PET-OMat-S (machine-learned potential) gives TiAg<sub>2</sub>Al (#123) a formation energy per atom of -0.04 eV/atom.
DFT (LDA) gives Ca5Au4Ga (P4/mmm) (remark: doubtful: it includes the strain energy of another functional's geometry) a formation energy per atom of -0.71 eV/atom.
PET-OMat-S (machine-learned potential) predicts that K2CaTiSe4 (P-1) (P-1 order) has a formation energy per atom of -1.38 eV/atom.
RPA@PBEsol predicts that MnCo2Al4 (R-3m) (remark: doubtful: it includes the strain energy of another functional's geometry) has a formation energy per atom of -0.38 eV/atom.
DFT (LDA) predicts that Sn3N4 (Pnma) (remark: doubtful: it includes the strain energy of another functional's geometry) has a formation energy per atom of -0.09 eV/atom.
PET-OMat-S (machine-learned potential) predicts that In<sub>4</sub>B<sub>3</sub>N<sub>6</sub>P (#160) has a formation energy per atom of 0.10 eV/atom.
DFT (LDA) gives BeCu<sub>2</sub>GeS<sub>4</sub> (#40) a formation energy per atom of -0.62 eV/atom.
PET-OMat-S (machine-learned potential) predicts that ordered In<sub>0.25</sub>Ga<sub>0.375</sub>Al<sub>0.375</sub>As (#156) has a formation energy per atom of -0.34 eV/atom.
AM05 predicts that ScKSnS4 (Imma) (remark: doubtful: it includes the strain energy of another functional's geometry) has a formation energy per atom of -1.12 eV/atom.
RPA@r²SCAN gives HfMoNb (#107) a formation energy per atom of -0.03 eV/atom.
DFT (LDA) predicts that Sb<sub>2</sub>S<sub>2</sub>Se (#160) has a formation energy per atom of -0.32 eV/atom.
PET-OMat-S+D3(BJ) (machine-learned potential) gives AgAuIn2Te4 (I-42m) a formation energy per atom of -0.17 eV/atom.
rVV10 predicts that C<sub>8</sub>H<sub>5</sub>IN<sub>2</sub>O<sub>6</sub> (#2) has a formation energy per atom of -0.27 eV/atom.
DFT-PBEsol gives Ag<sub>5</sub>SbO<sub>4</sub>Te (#129) (remark: doubtful: two programs disagree under PBEsol) a formation energy per atom of -0.45 eV/atom.
DFT-r2SCAN predicts that Ti2TaS6 (C2/m) (remark: doubtful: it includes the strain energy of another functional's geometry) has a formation energy per atom of -1.43 eV/atom.
PET-OMat-S (machine-learned potential) gives ordered Mg<sub>0.125</sub>Zn<sub>0.875</sub>S<sub>0.5</sub>Se<sub>0.5</sub> (#156) a formation energy per atom of -0.83 eV/atom.
DFT (LDA) predicts that HgCu<sub>2</sub>SbS<sub>4</sub> (#121) (remark: doubtful: it includes the strain energy of another functional's geometry) has a formation energy per atom of -0.26 eV/atom.
MACE-MPA-0 (machine-learned potential) gives Nb<sub>3</sub>Mo<sub>2</sub>Al (#123) a formation energy per atom of -0.14 eV/atom.
BEEF-vdW gives ordered GeS<sub>0.25</sub>Se<sub>1.5</sub>Te<sub>0.25</sub> (#156) (remark: doubtful: it includes the strain energy of another functional's geometry) a formation energy per atom of -0.06 eV/atom.
WC gives Ca<sub>2</sub>Si<sub>3</sub>O<sub>8</sub> (#12) (remark: doubtful: it includes the strain energy of another functional's geometry) a formation energy per atom of -3.06 eV/atom.
rev-vdW-DF2 predicts that HfPtS<sub>4</sub> (#12) has a formation energy per atom of -1.02 eV/atom.
DFT-PBEsol gives Na3AuTe2 (I4132, no. 214) a formation energy per atom of -0.68 eV/atom.
DFT-PBEsol predicts that MoMnFeGa (#216) has a formation energy per atom of -0.14 eV/atom.
MS2 gives SrNiSe<sub>3</sub> (#186) (remark: doubtful: it includes the strain energy of another functional's geometry) a formation energy per atom of -0.86 eV/atom.
r²SCAN-L gives La2BiAs (P4/mmm) a formation energy per atom of -1.42 eV/atom.
DFT-PBEsol predicts that Mg<sub>2</sub>Ge<sub>3</sub> (#58) has a formation energy per atom of 0.03 eV/atom.
rev-vdW-DF2 predicts that Pb2TeSe6 (C2/m) has a formation energy per atom of -0.14 eV/atom.
DFT-r2SCAN gives LiScO<sub>2</sub> (#166) a formation energy per atom of -3.08 eV/atom.
BEEF-vdW gives Ag4Si3 (I4mm) a formation energy per atom of 0.34 eV/atom.
r²SCAN+D3(BJ) predicts that Cs<sub>2</sub>NaNF<sub>6</sub> (#225) has a formation energy per atom of -1.71 eV/atom.
r²SCAN+D3(BJ) gives VPt<sub>2</sub>Se<sub>6</sub> (#164) a formation energy per atom of -0.55 eV/atom.
r²SCAN+rVV10 predicts that HfSn<sub>2</sub>SSe<sub>5</sub> (#156) has a formation energy per atom of -0.86 eV/atom.